DFT results

When gaseous HfF3(NH3) (name: amminetrifluorohafnium) is calculated with ωB97X-D3(BJ), the net Hirshfeld charge on the Hf atom is 0.66 e, the minimum Hirshfeld atomic charge q(F) is -0.31 e, the maximum F partial atomic charge (Hirshfeld) is -0.30 e, the partial charge carried by the NH₃ ligand in the Hirshfeld scheme is 0.27 e, the Hirshfeld spin density on Hf is 0.91 and the Hirshfeld spin population ρ_spin of each F is 0.01.
We ran PBE0-D3(BJ)/SMD//B3LYP-D4 with no outer waters on the aqueous conversion of [Hf(C2H5O2)(OH)3(H2O)] (distorted octahedral, singlet, ligand bound by 1 alcohol O and 1 alcohol OH, protonated at coordinated alcohol O) to [Hf(C2H6O2)(OH)4(H2O)] (octahedral, singlet, ligand bound by 1 alcohol OH, protonated at alcohol O and coordinated alcohol O) (balanced by liquid water; ligand, in any protonation state: ethylene glycol) (remark: not checked against measurements) and found that its standard Gibbs energy change (ΔG°, 25 °C) is 13.0 kJ/mol.
We ran a collision-limit estimate on ωB97M(2)//PBE0-D3(BJ) on the gas-phase reaction MnF2 → MnF + F (remark: not checked against measurements) and found that its log10 of an upper bound on the high-pressure rate constant in s⁻¹ at 200 °C is -41.9, its log10 of an upper bound on the high-pressure rate constant in s⁻¹ at 300 °C is -31.7 and its log10 of an upper bound on the high-pressure rate constant in s⁻¹ at 400 °C is -24.5.
When Ru(hfac)(CO)2 adsorbed on Ru(0001) (hfac: hexafluoroacetylacetonate) is calculated with RPBE//rev-vdW-DF2 (remark: the same calculation in rev-vdW-DF2 missed its lab check), the E_f [Ru(s)/CH4(g)/H2O(g)/HF(g)/H2(g) references] is 15.01 eV.
We ran r2SCAN + T-matrix and Boltzmann transport on Sb_Ge in alpha-germanium (defects of charge +1 at 1 × 10²⁰ cm⁻³, no scattering by free electrons or holes) (remark: this method missed its lab check on dopants that give free carriers) and found that its average phonon-defect scattering rate at 0.5 THz due to the mass difference only is 0.0051 ns⁻¹, its average phonon-defect scattering rate at 1 THz due to the mass difference only is 0.10 ns⁻¹, its average phonon-defect scattering rate at 1.5 THz due to the mass difference only is 0.92 ns⁻¹, its average phonon-defect scattering rate at 2 THz due to the mass difference only is 9.6 ns⁻¹, its average phonon-defect scattering rate at 3 THz due to the mass difference only is 8.8 ns⁻¹ and its average phonon-defect scattering rate at 4 THz due to the mass difference only is 3.1 ns⁻¹.
When an In atom (neighbours O at 2.11, 2.14, 2.17, 2.23, 2.24 and 2.33 Å; nearest metal Ga at 3.21 Å; 4.48 Å from the defect) at an O vacancy (charge +1; the missing O was bonded to 3 In and 1 Ga; nearest metals In at 1.9 Å, Ga at 2.2 Å, In at 2.7 Å, In at 3.4 Å and In at 3.6 Å) in a-In–Ga–Zn–O with cation ratio In:Ga:Zn = 2:1:1 is calculated with LAK on r2SCAN geometries (remark: not checked against measurements; a learned potential made the glass; the isotropic part lacks core polarization; this form is never the stable one in HSE06), the ¹¹⁵In Fermi contact hyperfine coupling is 31.7 MHz, the ¹¹⁵In HFCC (smallest-magnitude principal component) is 30.0 MHz, the ¹¹⁵In A-tensor principal value (middle by absolute value) is 30.5 MHz and the ¹¹⁵In hyperfine interaction along the principal axis of strongest coupling is 34.6 MHz.
When an O atom (neighbours Ga at 1.85 Å (which has 4 O), Zn at 1.98 Å (4 O), Zn at 2.00 Å (4 O), Zn at 2.29 Å (4 O); 2.15 Å from the defect) at an O vacancy (charge +2; the missing O was bonded to 1 Ga and 2 Zn; nearest metals Zn at 1.9 Å, Zn at 2.0 Å, Ga at 2.2 Å, Zn at 3.3 Å and Ga at 3.5 Å) in amorphous InGaZnO4 of low density (5.24 g/cm³) is calculated with r2SCAN with half a core hole (remark: such values missed their lab check; a learned potential made the glass), the E_onset(with defect) − E_onset(without defect) for the same atom's O K-edge absorption is 0.04 eV and the E_centroid(with defect) − E_centroid(without defect) for the same atom's O K-edge absorption is -0.03 eV.
We ran r2SCAN+rVV10 on a free-standing rhombohedral (R3) HfO2(111) slab with 5 cation layers (indexed on a 5.1 × 5.1 × 5.1 Å cell, with 2 H2O taken up on each face per 44 Å² cell, faces named by its polarization as cut) (remark: not checked against measurements; the film left that phase as it relaxed, and what it became depends on the search) and found that its mean bond distance to the cations for 2-coordinate OH on the positively polarised face is 2.12 Å and its average Bader charge of OH coordinated to 2 cations on the positively polarized surface is -0.68 e.
We ran a collision-limit estimate on ωB97M-V//PBE0-D3(BJ) on the gas-phase reaction BMe(NH2)2 → BMe(NH2) + NH2 (remark: not checked against measurements) and found that its log10 of an upper bound on the high-pressure rate constant in s⁻¹ at 200 °C is -40.6, its log10 of an upper bound on the high-pressure rate constant in s⁻¹ at 300 °C is -30.2 and its log10 of an upper bound on the high-pressure rate constant in s⁻¹ at 400 °C is -23.0.
When an O vacancy holding one H (charge 0; as H on metal; the missing O was bonded to 1 Ga and 2 Zn; nearest metals Ga at 1.8 Å, Zn at 1.9 Å, Zn at 2.1 Å, Zn at 3.2 Å and Zn at 3.2 Å) in a-In–Ga–Zn–O with cation ratio In:Ga:Zn = 1:1:4 is calculated with HSE06 on r2SCAN geometries (remark: not checked against measurements; a learned potential made the glass; this form is never the stable one in HSE06), the root-mean-square width of the entire electron spin resonance spectrum arising from indium, gallium and hydrogen hyperfine interactions is 79.1 mT, the second-moment width √M2 of the full In, Ga and H ESR hyperfine envelope omitting the nucleus with the largest share of M2 is 8.2 mT and the spin participation number divided by the number of atoms in the cell (N ≈ 160) is 0.039.
When a cubic GaN (100) slab model (rock salt, Fm-3m, 9 cation layers, no substrate) (zero adsorbate coverage) is calculated with PBEsol on r2SCAN+rVV10 geometries (remark: not checked against measurements), the surface energy γ (mean of both faces) is 1.05 J/m2, the formation energy E_f with respect to bulk wurtzite (P63mc) is 1002.2 meV per cation, the energy of the crystal that it was cut from relative to the bulk wurtzite (P63mc) phase is 873.2 meV per cation and the absolute vacuum-level difference between the two surfaces is 0.00 eV.
When a Si dangling bond (backed by two Si and one O) with P in place of the Si near the interface of Al2O3 on Si(001) (0.6 Å into the Si from interface 1, the upper (001) face of Si against Al2O3) is calculated with TASK (remark: one site in one model; one charge is only metastable; the same calculation in HSE06 missed its lab check), the +1/0 CTL with respect to the VBM of Si is -0.42 eV and the 0/-1 CTL with respect to the VBM of Si is -0.15 eV.
When gaseous InMe2(nPr) (name: dimethyl(propyl)indium) is calculated with ωB97M-V//ωB97X-D3(BJ), the energy of the relaxed cation relative to the cation at the neutral geometry is -1.03 eV.
We ran rev-vdW-DF2 on CHCHCH* on Si-terminated PtSi(011) (setting with b < a < c) and found that its d_min(C–Si), adsorbate C to surface Si is 1.85 Å, its d_min(C–Pt), adsorbate C to surface Pt is 2.27 Å, its longest intra-adsorbate C-H bond length is 1.10 Å and its maximum C-C bond length within the adsorbate is 1.47 Å.
When [Al(CH3CH(CH2)CH3)2F] adsorbed on a γ-TiAl(110) slab terminated by Al atoms is calculated with rev-vdW-DF2, the nearest-neighbor distance from adsorbate Al to surface Al is 2.69 Å, the d_min(Al–Ti), adsorbate Al to surface Ti is 2.95 Å, the d_min(C–Al), adsorbate C to surface Al is 2.39 Å, the d_min(F–Al), adsorbate F to surface Al is 1.86 Å, the longest intra-adsorbate Al-C bond length is 2.11 Å and the maximum C-C bond length within the adsorbate is 1.55 Å.
When the B_Si-Va_C associate in 4H-carborundum (space group P6_3mc) (on the hexagonal site of C and the quasi-cubic site of Si, magnetic moment 0 μB at charge +1 and 1 μB at charge 0, metastable configuration at charge +1) is calculated with r²SCAN (remark: such energies were too low in their lab check), the vertical optical emission energy, conduction band to defect, charge +1 before capture is 0.50 eV, the E_abs for electron photoemission to the conduction band from q = 0 (vertical) is 1.40 eV, the vertical emission energy for radiative capture of a hole by the defect in charge state 0 is 1.21 eV and the Franck-Condon photoionization energy for hole release from charge +1 is 2.10 eV.
When one Ar atom in amorphous Ta2O5 network (at the TS, bottleneck of one cell, ring = 5 Ta + 5 O, d(bottleneck center–nearest atom) = 1.9 Å in the unperturbed host, guest–host d_min = 2.65 Å for Ar···O) is calculated with r2SCAN+rVV10 (remark: a learned potential made the glass), the highest harmonic frequency of the guest (host atoms fixed) is 240 cm⁻¹ and the 2nd highest harmonic eigenfrequency of the guest with the glass immobilised is 230 cm⁻¹.
When anatase-type TiO2 containing 1 oxygen vacancy and 2 Ti-site Al for every 8 formula units (most stable of the configurations tested, unstressed P-1 structure, axes as in ideal anatase with a ≤ b) is calculated with r2SCAN+rVV10 (remark: not checked against measurements; the anatase cell is partly reconstructed; a lower form of the anatase cell exists), the unit-cell dimension a is 3.404 Å, the unit cell parameter b is 3.623 Å, the c-axis length is 10.292 Å, the cell volume per formula unit is 30.90 Å^3 and the max. cell-angle deviation from 90° is 12.5 deg.
When the reaction O-MoOCl3* + H → O-MoOCl2* + HCl (ligand's removal by a hydrogen atom; following O-H* + MoOCl4 → O-MoOCl3* + HCl; the grafted Mo is bonded to one O of the surface) on α-cristobalite SiO2(101) with 4.9 single silanols per nm² (1.63 nm² cell) is calculated with r2SCAN+rVV10, the change in zero-point energy from the separated reactants to the separated products is 0.14 eV.
We ran r2SCAN+rVV10 on TiO2 (rutile phase, 8-f.u. supercell, 1 Ti replaced with Sn) ((110) film, 0% epitaxial strain, C2/m structure) (remark: not checked against measurements) and found that its oxygen character of the valence-band-edge states is 0.98, its CBM Ti fraction is 0.93 and its CBM O fraction is 0.06.
When bis(1-dimethylamino-2-methyl-2-propoxo)nickel adsorbed on bare Cu(111) (coverage 0.67 per nm², intact) is calculated with rev-vdW-DF2 (remark: the same calculation in r2SCAN+rVV10 missed its lab check; partly dissociated, with a bond stretched by over 18%), the binding energy to the surface (negative if bound) is -1.31 eV.
When the gas-phase ion-pair formation e⁻ + OiPr → iPr⁺ + O⁻ + e⁻ (parent molecule: isopropoxyl radical) is calculated with PBE0-D3(BJ)//ωB97X-D3(BJ) (remark: not checked against measurements), the thermodynamic threshold (T = 0 K) is 9.90 eV.
We ran PBEsol ΔSCF on r2SCAN geometries on H_i in 2H-tungsten(IV) sulfide (space group P6_3/mmc) (2H polytype, at the measured lattice, charge -1, atom: W with 6 S at 2.37 to 2.71 Å, 4.2 Å from the defect) (remark: such values missed their lab check, which had only other elements) and found that its ΔEB(W 4f) relative to the perfect crystal is -0.97 eV.
We ran r²SCAN on a Ga atom (bonded to 6 O; 3.91 Å from the defect) at an O vacancy holding one H (charge -1; as H on metal; the missing O was bonded to 1 In and 3 Ga; nearest metals In at 2.0 Å, Ga at 2.1 Å, Ga at 2.2 Å, Ga at 2.4 Å and Ga at 3.2 Å) in amorphous indium gallium oxide with an atomic In:Ga ratio of 1:2 (remark: such values missed their lab check; a learned potential made the glass; metals trap two of the electrons, and in HSE06 such forms are almost never as stable as charge +1) and found that its C_Q(⁷¹Ga) is 28.3 MHz and its asymmetry parameter η of the electric field gradient tensor is 0.19.